Calculated properties

Formula & Symmetry & System & Functional & Average displacement of first-nearest-neighbor atoms away from the defect site [Å] & Largest displacement of a host atom [Å] \\
\hline
Si2CN4 & Aea2 & Va_N^{×} (3-fold site), 28-atom cell & GGA-PBE & -0.065 & 0.499 \\
WSi2 & Immm & neutral Si vacancy, under -0.5% of biaxial strain in the (100) plane, 27-atom cell & GGA-PBEsol & -0.015 & 0.132 \\
MgCd3Te4 & P3m1 & neutral Te vacancy (site 1 of 4), 32-atom cell & GGA-PBE & 0.083 & 1.399 \\
AlIn3P4 & P-43m & P_In^{×}, 32-atom cell & GGA-PBE & -0.105 & 0.107 \\
Pt5Au3 & I4/mmm & Va_Au^{×} (next to 4 Au and 8 Pt), 32-atom cell & GGA-PBE & -0.063 & 0.113 \\
Al4Sb3As & P-43m & Sb_As^{×}, 32-atom cell & GGA-PBEsol & 0.155 & 0.155 \\
W4S3Se5 & P3m1 & Va_W^{×} (site 2 of 4), 36-atom cell & PBE+D3(BJ) & -0.013 & 0.116 \\
Cu2GaAlO4 & P-3m1 & Al_Cu^{×}, under -1.2% of biaxial strain in the (0001) plane, 32-atom cell & GGA-PBEsol & 0.020 & 0.025 \\